DFT results

r2SCAN+rVV10 predicts that the CsCl-type ScIr(110) surface has an E_surf of 2.38 J m-2.
r2SCAN gives a dilute V solute in cubic Fe2CoSn (F-43m) a solution enthalpy ΔH_sol of vanadium of -0.87 eV, a ΔH_sol(V) at saturation of -0.47 eV and a relaxation volume of the V solute of -6.0 Å3.
the study of doping limits (r2SCAN, against HSE06's band edges) gives cubic Cs2HfI6 (cesium hafnium iodide) (Fm-3m) a CBM energy minus n-type Fermi-level pinning energy of -0.02 eV.
r2SCAN predicts that a neutral Al vacancy in Cu2GaAlS4 (I-4) has a vacancy-induced change in total magnetic moment of 1.34 μ_B.
HSE06 predicts that pyrochlore thulium titanate (remark: 4f levels left out) has a theoretical band gap of 4.51 eV.
r2SCAN+rVV10 gives the hexagonal LiBaSb(20-21) surface (P63/mmc) (remark: may be polar) an E_surf of 0.72 J m-2.
r2SCAN predicts that hexagonal Ti4GaC2 (P63/mmc) has a heat of formation of -0.80 eV/atom.
r2SCAN+U predicts that monoclinic BaMn3O6 (P21/c) has a theoretical minimum direct band gap of 1.02 eV.